Within DFT (r2SCAN), Fe<sub>6</sub>HfP<sub>4</sub> (P-6m2, no. 187) is found to have a largest spin moment within a sphere of 2.08 μB.
Within r2SCAN shifted to the HSE06 gap, Zn2InGaO5 (Cm) is found to have a theoretical onset above band gap of 0.56 eV, an onset of direct absorption at 10 per μm of 4.43 eV, a direct absorption at 589 nm of 0.00 per μm and an efficiency of an ideal solar cell 0.5 μm thick by direct absorption of 7.6 %.
O<sub>11</sub>Sr<sub>4</sub>Ti<sub>4</sub> (Amm2, no. 38) was studied in hybrid DFT (HSE06), where its theoretical gap of one spin equals 3.98 eV.
Within DFT (r2SCAN), HfS<sub>8</sub>Y<sub>6</sub> (Fm-3m, no. 225) is found to have a states at the Fermi level per eV per atom of its element (Y 4d) of 0.61, a states at the Fermi level per eV per atom of its element (Hf 5d) of 1.63 and a states at the Fermi level per eV per atom of its element (S 3p) of 0.080.